## TaNbP2 (P-3m1)
GGA-PBEsol results
density: 8.909 g/cm³
mean distance to the nearest neighbour: 2.511 Å
lattice constant a: 3.345 Å
lattice constant c: 12.91 Å
mean distance from the P site to its 6 nearest neighbours: 2.517 Å